Q: What does DFT (r2SCAN) give for Cr<sub>3</sub>Mn<sub>2</sub>NiO<sub>8</sub> [R-3m]?
A: The density ρ is 5.12 g cm⁻³, the signed distance to the hull of all other phases (positive above) is 41 meV/atom, the cohesive energy is 5.28 eV atom⁻¹ and the density of states at the Fermi level is 0.29 per eV per atom.

Q: What does r²SCAN+rVV10 give for AcCeF<sub>6</sub> [P2<sub>1</sub>/m]?
A: The density ρ is 6.99 g cm⁻³, the signed distance to the hull of all other phases (positive above) is 22 meV/atom and the cohesive energy is 6.21 eV atom⁻¹.

Q: What does DFT (r2SCAN) give for Heusler SnZrRh<sub>2</sub> [Fm-3m]?
A: The density ρ is 10.12 g cm⁻³, the signed distance to the hull of all other phases (positive above) is 46 meV/atom, the cohesive energy is 5.75 eV atom⁻¹ and the density of states at the Fermi level is 0.82 per eV per atom.

Task: estimate the DFT (r2SCAN) result for YCo4Ni [P-6m2].
Answer: density ρ 7.75 g cm⁻³, signed distance to the hull of all other phases (positive above) 44 meV/atom, cohesive energy 4.72 eV atom⁻¹ and density of states at the Fermi level 0.62 per eV per atom

Q: What does DFT (PBE) give for Co<sub>3</sub>TiB<sub>2</sub> [R-3m]?
A: The density ρ is 7.10 g cm⁻³, the signed distance to the hull of all other phases (positive above) is 9 meV/atom, the cohesive energy is 6.01 eV atom⁻¹ and the density of states at the Fermi level is 0.58 per eV per atom.

Task: estimate the r²SCAN+U result for BiI3-type CrCl<sub>3</sub>.
Answer: density ρ 2.78 g cm⁻³ and signed distance to the hull of all other phases (positive above) -287 meV/atom
As measured, CrCl3 (hexagonal) has a density of 2.87 g/cm³ (298 K).

Task: estimate the r²SCAN+U result for Cs2V2HBr5 [Amm2].
Answer: density ρ 4.10 g cm⁻³

Q: What does DFT (r2SCAN) give for HfFeRbF<sub>7</sub> [Amm2]?
A: The density ρ is 5.13 g cm⁻³, the signed distance to the hull of all other phases (positive above) is 57 meV/atom and the cohesive energy is 5.15 eV atom⁻¹.

Task: estimate the rev-vdW-DF2 result for ThOCl<sub>2</sub> [P6<sub>3</sub>/mmc].
Answer: density ρ 5.83 g cm⁻³

Q: What does DFT (LDA) give for Hg<sub>3</sub>Ba<sub>2</sub>O<sub>4</sub>I<sub>2</sub> [C2/m]?
A: The density ρ is 7.83 g cm⁻³.

Task: estimate the DFT (PBE) result for KAsF<sub>6</sub> [Fm-3m].
Answer: density ρ 2.14 g cm⁻³, signed distance to the hull of all other phases (positive above) -208 meV/atom and cohesive energy 3.77 eV atom⁻¹

Task: estimate the DFT (r2SCAN) result for Li2Sm [P63/mmc].
Answer: density ρ 3.66 g cm⁻³ and density of states at the Fermi level 0.597 per eV per atom

Task: estimate the DFT (r2SCAN) result for A-site-ordered perovskite Ru<sub>4</sub>Cu<sub>3</sub>CaO<sub>12</sub>.
Answer: density ρ 6.75 g cm⁻³, cohesive energy 4.93 eV atom⁻¹ and density of states at the Fermi level 0.307 per eV per atom

Q: What does DFT (r2SCAN) give for Ir<sub>4</sub>Lu<sub>3</sub>Ge<sub>4</sub> [Immm]?
A: The density ρ is 13.77 g cm⁻³, the signed distance to the hull of all other phases (positive above) is 113 meV/atom, the cohesive energy is 6.02 eV atom⁻¹ and the density of states at the Fermi level is 0.42 per eV per atom.

Q: What does DFT (r2SCAN) give for CoLaH<sub>5</sub> [Immm]?
A: The density ρ is 5.37 g cm⁻³, the signed distance to the hull of all other phases (positive above) is 27 meV/atom and the cohesive energy is 3.38 eV atom⁻¹.

Q: What does r²SCAN+U give for VSnF<sub>5</sub> [Ima2]?
A: The density ρ is 3.00 g cm⁻³ and the signed distance to the hull of all other phases (positive above) is 40 meV/atom.